Calculated properties

Calculations on C2 N3 Ti5 (R3̄m) with r²SCAN yield a total magnetic moment per atom of 0.00 μB/atom. Calculations on Cs1 O6 Ta1 W1 (P4₁) with r²SCAN yield a total magnetic moment per atom of 0.00 μB/atom. With r²SCAN+rVV10, we obtain for P3 Sr1 (C2/m) a total magnetic moment per atom of 0.00 μB/atom. Calculations on Ir1 Li1 S2 (Pnma) with r²SCAN yield a total magnetic moment per atom of 0.00 μB/atom.